* Ti5VIr6 (space group Immm): DFT-r2SCAN mass density 13.56 g cm⁻³, energy relative to the most stable decomposition products -19 meV per atom, cohesive energy Ec 6.81 eV atom⁻¹, N(EF) 0.42 per eV per atom
* Sc2CSe (space group R-3m): DFT-HSE06 formation energy -1.3 eV atom⁻¹
* GdTiSbO6 (space group P312): DFT-r2SCAN calculated energy gap 3.4 eV
* BiIn3Te2 (space group I4/mmm): r²SCAN+rVV10 mass density 7.50 g cm⁻³, energy relative to the most stable decomposition products 31 meV per atom, cohesive energy Ec 2.84 eV atom⁻¹, N(EF) 0.34 per eV per atom
* NaMgFe(SO4)3 (space group R3c): r²SCAN+U shear modulus of elasticity 43 GPa, Young's modulus E 110 GPa
* Sr24Hf5SnO36 (space group P-3), (10-10)-oriented surface: DFT-r2SCAN surface energy 1.1 J m-2
* HfTa3N6 (space group P2_1/m): DFT-r2SCAN formation energy -1.4 eV atom⁻¹
* Sr4BiOsV6O22 (space group P1): DFT-r2SCAN atomic volume 14 Å3/atom
* CuNbO3 (space group C2/m): r²SCAN+rVV10 mass density 5.11 g cm⁻³, energy relative to the most stable decomposition products 52 meV per atom, cohesive energy Ec 6.03 eV atom⁻¹
* KSnSb (space group P6_3mc): HSE06+D3 formation energy -0.4 eV atom⁻¹
* HfZrO (space group P2_1/c), (30-2)-oriented surface: DFT-r2SCAN WF 3.2 eV
* Mg2Co3Si (space group R-3m): DFT-PBEsol atomic volume 13 Å3/atom